DFT results

## initially bare Si0.5Ge0.5(100), with buckled dimers (p(2×2)), after adsorbing 9.8 F per nm², 1.23 nm² cell
r2SCAN+rVV10 results
remark: a rebuilt layer, which a real surface needn't reach; one random arrangement of the alloy; this method missed its lab check on level shifts
shift of the vacuum level from the unmodified surface (against the potential deep in the slab): 0.87 eV

## Cp adsorbed on Mo(110) precovered with 11.4 O per nm², 1.75 nm² cell
optB88-vdW//rev-vdW-DF2 results
remark: the same calculation in rev-vdW-DF2 missed its lab check on clean surfaces; the layer has a lower arrangement that the search missed
formation energy (against CH4(g) and H2(g)): 4.43 eV

## the product complex of the gas-phase ligand exchange Ga(CH3)3 + TiCl4 → Ga(CH3)2Cl + Ti(CH3)Cl3, singlet
PW6B95-D3(BJ)//ωB97X-D3(BJ) results
remark: not checked against measurements
enthalpy at 298 K relative to the separated reactants: -51.1 kJ/mol

## the gas-phase dissociative electron attachment e⁻ + CHCl=CHCl → CHClCCl⁻ (as loosely held pieces) + H, parent molecule: (Z)-1,2-dichloroethylene
B2GP-PLYP-D3(BJ)//ωB97X-D3(BJ) results
remark: not checked against measurements
thermochemical threshold energy at 0 K: 1.60 eV

## the reaction CH2C(C)C(CH)CH2* + O* → CH2C(C)C(C)CH2* + OH* on Ru(10-15)
harmonic transition-state theory on optB88-vdW//rev-vdW-DF2 results
remark: the same calculation in rev-vdW-DF2 missed its lab check on barriers
log10 of the forward rate constant in s⁻¹ (200 °C, per site at unit coverages): -1.8
log10 of the forward rate constant in s⁻¹ (300 °C, per site at unit coverages): 0.8
log10 of the forward rate constant in s⁻¹ (400 °C, per site at unit coverages): 2.7
log10 of the backward rate constant in s⁻¹ (300 °C, per site at unit coverages): 0.4

## a-SiO2 with OH coverage of 4.1 nm⁻², Si atom (in a molecule with no bond to the surface; bonded to 3 Cl and Si; one of 2 alike) of intact adsorbed Si2Cl6, coverage 0.69 per nm²
HSE06 ΔSCF on r2SCAN+rVV10 geometries results
remark: its lab check passed, but had no case like this; one small patch, and a learned potential made the glass; the surface is metastable, as it has a lower form
core-level Si 2p3/2 binding energy (from the vacuum level of the adsorbate-free surface, calibrated to one measured line): 108.74 eV
core-level Si 2p3/2 binding-energy shift (relative to the substrate's own line): -0.17 eV

## antiparallel bilayer HfS2 with AbC AcB stacking, under a vertical pressure of 4 GPa, sites lettered from the bottom, anions in capitals
LDA results
remark: not checked against measurements
valence band maximum relative to the vacuum above: -6.320 eV
conduction band minimum relative to the vacuum above: -5.447 eV

## corundum (Al2O3), C–O defect pair (C_Al–O_i), charge -1
r2SCAN results
remark: such values missed their lab check
initial-state O 1s binding-energy shift from the perfect crystal (one atom 2.6 Å from the defect's centre): -1.55 eV
initial-state O 1s binding-energy shift from the perfect crystal (one atom 2.9 Å from the defect's centre): -0.26 eV
initial-state O 1s binding-energy shift from the perfect crystal (one atom 3.3 Å from the defect's centre): -0.45 eV
initial-state O 1s binding-energy shift from the perfect crystal (one atom 4.2 Å from the defect's centre): -0.94 eV
initial-state O 1s binding-energy shift from the perfect crystal (one atom 4.6 Å from the defect's centre): -1.16 eV

## one Ar atom on free-standing pristine monolayer 1H-MoSe2
RPBE-D3(0) on r2SCAN+rVV10 geometries results
remark: r2SCAN+rVV10 missed its lab check on the few such cases measured; partly strain, at r2SCAN+rVV10's lattice constant
energy relative to the free gas (at the transition state for passing through): 11.21 eV
barrier to pass through the sheet from its physisorption well: 11.31 eV

## amorphous In-Ga oxide (In:Ga = 1:2), Ga atom (bonded to 4 O at 1.83 to 1.88 Å), defect-free, quenched sample 2
LAK on r2SCAN geometries results
remark: such values missed their lab check; a learned potential made the glass
quadrupole coupling C_Q of ⁷¹Ga: 12.4 MHz

## wurtzite AlN, Si substitutional on N (Si_N), net spin 2 μB at charge +3 and 3 μB at charge +2
DD-r2SCAN results
remark: one charge is never the lowest (negative U); the spin is unsure; such values missed their lab check
relaxation energy (charge +3, from the geometry of charge +2): 1.64 eV
relaxation energy (charge +2, from the geometry of charge +3): 2.35 eV

## gas-phase dissociative electron attachment e⁻ + Nb(NMe2)2 → Nb(NMe2) + NMe2⁻
ωB97M-V//ωB97X-D3(BJ) results
remark: not checked against measurements
thermochemical threshold energy at 0 K: 3.07 eV

## amorphous InGaZnO_x (In/Ga/Zn molar ratio 2/3/1), O atom (bonded to 1 In, 1 Ga and 1 Zn at 1.80 to 2.14 Å), defect-free, quenched sample 2
r2SCAN results
remark: such values missed their lab check; a learned potential made the glass
quadrupole coupling C_Q of ¹⁷O: 4.82 MHz
field-gradient asymmetry η: 0.80

## amorphous InGaZnO4 of low density (5.24 g/cm³), O atom (neighbours Ga at 1.91 Å (which has 4 O), Zn at 1.95 Å (4 O), In at 2.17 Å (5 O)), defect-free, quenched sample 1
r2SCAN ΔSCF results
remark: not checked against measurements; a learned potential made the glass
core-level O 1s binding-energy shift (relative to its element's mean in the defect-free film): 0.33 eV

## orthorhombic Ba2Cu3P4 (space group Ibam), r2SCAN structure, axes c < a < b
r2SCAN results
mean Fermi velocity: 5.02 ×10⁵ m/s

## β-Si3N4(0001) terminated with 6.0 NH2 and 6.0 NH groups per nm², reaction N-H* + SiMe3Cl → N-SiMe2Cl* + CH4 (first ligand exchange), 1.50 nm² cell
transition-state theory on ωB97M-V//r2SCAN+rVV10 with a CCSD(T) cluster correction results
remark: r2SCAN+rVV10 missed its lab check on barriers; a higher saddle may lie on the way
log10 of the rate constant of crossing the barrier in s⁻¹ (from the adsorbed state, 300 °C): -9.3
log10 of the rate constant of crossing the barrier in s⁻¹ (from the adsorbed state, 400 °C): -6.3

## otherwise H-passivated Si(001)-(2×1) surface, band of the scissor of NH2 bonded to Ge (one mode per cell) at the reacting site after the step NH3(g) → NH2* + H* (at the two atoms of one dimer (bare Ge and bare Ge)), 2.4 nm² cell
PBEsol results
remark: not checked against measurements; the product may have lower forms
infrared intensity (per cell, field normal to the surface): 2.5 km/mol

## Sc-doped polar orthorhombic Hf0.5Zr0.5O2 (Pca2₁) with Sc on 6.25% of cation sites and charge-compensating vacancies on 1.56% of O sites, (001) film at +1% biaxial strain, one quasi-random Hf15Zr15Sc2O63 cell
LDA results
remark: not checked against measurements
mean static permittivity (at fixed strain): 23.4
static permittivity normal to the film (at fixed strain): 24.2
mean optical permittivity: 5.28
static permittivity along the long axis a (at fixed strain): 20.6
static permittivity along b (at fixed strain): 25.5
static permittivity along the polar axis c (at fixed strain): 24.2

## antiperovskite Y3TlC (space group Pm-3m), r2SCAN structure
r2SCAN results
remark: its Fermi surface is small, so slight doping could change this greatly
ballistic conductance per area (across the (001) plane): 0.0213 ×10¹⁵ S/m²
ballistic conductance per area (across the (110) plane): 0.0192 ×10¹⁵ S/m²
ballistic conductance per area (across the (111) plane): 0.0196 ×10¹⁵ S/m²

## reaction Ni(CH2CHCH2)Cp(g) + 15/4 Al(CH3)3(g) → NiAl(s) + 11/4 Al(CH3)2Cp(g) + 27/4 H2(g)
ωB97M-V with measured sublimation enthalpies and rev-vdW-DF2's formation energy of the solid results
remark: this method missed its lab check
reaction enthalpy at 298 K: -0.03 eV

## amorphous InGaZnO_x (In/Ga/Zn molar ratio 2/1/2), O atom (bonded to 2 In, 1 Ga and 1 Zn at 1.90 to 2.40 Å), defect-free, quenched sample 3
r2SCAN results
remark: such values missed their lab check; a learned potential made the glass
quadrupole coupling C_Q of ¹⁷O: 1.10 MHz
field-gradient asymmetry η: 0.59

## added fluorine atom in amorphous Ti37Al27C36, mean over cells
r2SCAN results
remark: not checked against measurements; a cell of the glass isn't fully settled; the glass itself settled at a site, which makes this unsure; a site's energy may be too low, if the glass itself settled; a most stable site has a host atom moved to another place, and a lower one may have been missed; a learned potential made the glass
zero-point correction to the solution energy at the most stable site (from F2 gas): 0.03 eV
zero-point correction to the activation energy of diffusion: -0.01 eV

## the gas-phase dissociative electron attachment e⁻ + InEt(hmds) → InEt⁻ + hmds, hmds: bis(trimethylsilyl)amido
r2SCAN-D4//ωB97X-D3(BJ) results
remark: not checked against measurements
thermochemical threshold energy at 0 K: 1.76 eV

## layered hexagonal AlN alloyed with Lu (8.33% of the cation sublattice), flat layers imposed, clamped to the wurtzite phase's (0001) plane at -2% biaxial strain, one quasi-random Al44Lu4N48 cell
r2SCAN results
remark: not checked against measurements
lattice constant a: 3.097 Å
lattice constant c: 4.633 Å

## amorphous SiCN:H dielectric whose H atomic fraction is 39% (represented by Si36N22C28H54), reaction Si-C + CH3OH → Si-OCH3 + H-C of one molecule with one Si-C bond, at one 1.89 Å bond picked for a low product, with the attacked Si bonded to 1 H, 1 N and 2 C, and the leaving C to 1 H and 3 Si at angles of 90°, 110° and 146° to the bond
PBE0-D3(BJ) on r2SCAN+rVV10 geometries results
remark: barely checked against measurements; the glass is a bond-switching model; probably about 0.2 eV too low, to judge by coupled cluster on molecules
transition-state energy (relative to the free gas and the empty glass): 1.26 eV
activation barrier (from the molecule's lowest state beside the bond): 1.83 eV

## SiO2 over Si3N4, N vacancy (charge -3; 5.8 Å into the amorphous Si3N4 from the interface; nearest its centre are Si at 1.7 Å, Si at 1.9 Å and N at 2.5 Å) in a stack
PBEsol on HSE06 geometries results
remark: atoms' shifts narrowly missed their lab check; one small model of the interface; atoms move off their sites
initial-state Si 2p binding-energy shift caused by the defect (one atom 1.7 Å from the defect's centre): -1.26 eV
initial-state Si 2p binding-energy shift caused by the defect (one atom 1.9 Å from the defect's centre): -1.29 eV
initial-state N 1s binding-energy shift caused by the defect (one atom 2.5 Å from the defect's centre): -0.93 eV
initial-state N 1s binding-energy shift caused by the defect (one atom 2.6 Å from the defect's centre): -0.83 eV
initial-state N 1s binding-energy shift caused by the defect (mean over 2 atoms 2.7 Å from the defect's centre): -0.87 eV
initial-state N 1s binding-energy shift caused by the defect (one atom 2.9 Å from the defect's centre): -1.17 eV

## a-InGaZnO (In:Ga:Zn = 1:3:6) with one O atom replaced by Cl, charge +1, as a chloride ion, with Cl bonded to Zn at 2.30 Å, Zn at 2.39 Å, Zn at 2.54 Å, Zn at 2.74 Å
r2SCAN results
remark: a learned potential made the glass
highest harmonic wavenumber of the defect's atoms, with the host held: 237 cm-1
Bader charge of that Cl: -0.63 e

## the aqueous equilibrium [Hf(OH)6]²⁻ + C2H4O2 ⇌ [Hf(C2H3O2)(OH)5]²⁻ + H2O, ligand, in any protonation state: acetate
LC-ωPBE-D3(BJ)/SMD//B3LYP-D4 with no outer waters results
remark: not checked against measurements, and ωB97M-V/SMD's mean absolute error on binding constants is 8.1 log units
log10 of the equilibrium constant at 25 °C: 5.4

## amorphous InGaZnO_x (In/Ga/Zn molar ratio 1/1/2), Ga atom (bonded to 4 O; 3.08 Å from the defect) at interstitial H (charge -1; as a hydroxyl; nearest metals Ga at 2.4 Å, In at 2.6 Å, Zn at 2.9 Å, Ga at 3.1 Å and Ga at 3.3 Å)
r2SCAN results
remark: such values missed their lab check; a learned potential made the glass; metals trap two of the electrons, and in HSE06 such forms are almost never as stable as charge +1; includes a lasting rearrangement of the glass
quadrupole coupling C_Q of ⁷¹Ga: -11.4 MHz
field-gradient asymmetry η: 0.62

## a free-standing (110) film of 6 cation layers cut from tetragonal (P42/nmc) HfO2, indexed on a 3.6 × 3.6 × 5.2 Å cell, with 1 × (O replaced by 2 F) on each face per 26 Å² cell
r2SCAN+rVV10 results
remark: not checked against measurements; it may have no barrier to the lower form; only metastable
mean cation Bader charge in cation layer 1 (counted from the face with the higher vacuum level): 2.67 e
mean cation Bader charge in cation layer 2 (counted from the face with the higher vacuum level): 2.67 e
mean cation Bader charge in cation layer 3 (counted from the face with the higher vacuum level): 2.66 e
mean cation Bader charge in cation layer 4 (counted from the face with the higher vacuum level): 2.67 e
mean cation Bader charge in cation layer 5 (counted from the face with the higher vacuum level): 2.67 e
mean cation Bader charge in cation layer 6 (counted from the face with the higher vacuum level): 2.68 e

## elementary step *EtCp + *O → *cyclo[C(CHCH3)CHCHCHCH] + *OH over Co(0001)
harmonic transition-state theory on r2SCAN+rVV10//rev-vdW-DF2 results
remark: the same calculation in rev-vdW-DF2 missed its lab check on barriers
log10 of the forward rate constant in s⁻¹ (200 °C, per site at unit coverages): 4.4
log10 of the forward rate constant in s⁻¹ (300 °C, per site at unit coverages): 5.9
log10 of the forward rate constant in s⁻¹ (400 °C, per site at unit coverages): 6.9
log10 of the backward rate constant in s⁻¹ (300 °C, per site at unit coverages): 5.9

## gas-phase reaction SnEtCl3 → SnEtCl2 + Cl
a collision-limit estimate on r2SCAN-D4//PBE0-D3(BJ) results
remark: not checked against measurements
log10 of an upper bound on the high-pressure rate constant in s⁻¹ (200 °C): -22.4
log10 of an upper bound on the high-pressure rate constant in s⁻¹ (300 °C): -15.5
log10 of an upper bound on the high-pressure rate constant in s⁻¹ (400 °C): -10.7